Simulation summary

VW2CN2 (No. 187), (11-20)-oriented surface, 4.3 Å film
functional: MACE-MPA-0 (machine-learned potential)
surface formation energy: 2.34 J/m²

RhPt4 (No. 87), (110)-oriented surface, 8.7 Å film
functional: SOGGA
remark: doubtful: it includes the strain energy of another functional's geometry
surface formation energy: 2.62 J/m²

Ta3Au2 (No. 139), (001)-oriented surface, 15.2 Å film
functional: r2SCAN+SOC
surface formation energy: 1.88 J/m²

Ge2SnTe4 (No. 12), (110)-oriented surface, 15.5 Å film
functional: optB86b-vdW
remark: doubtful: it includes the strain energy of another functional's geometry
surface formation energy: 0.37 J/m²

La2Cu2O5 (No. 55), (100)-oriented surface, 8.1 Å film
functional: vdW-DF3-opt1
remark: doubtful: it includes the strain energy of another functional's geometry
surface formation energy: 1.74 J/m²

TiNbC (No. 160), (11-20)-oriented surface, 7.7 Å film
functional: WC
remark: doubtful: it includes the strain energy of another functional's geometry
surface formation energy: 3.23 J/m²

Na2ZnPH (P21/m), (100) surface, 17.9 Å film
functional: HSE06
surface formation energy: 0.28 J/m²

LiLuTe2 (No. 166), (11-20)-oriented surface, 18.9 Å film
functional: r2SCAN
surface formation energy: 0.64 J/m²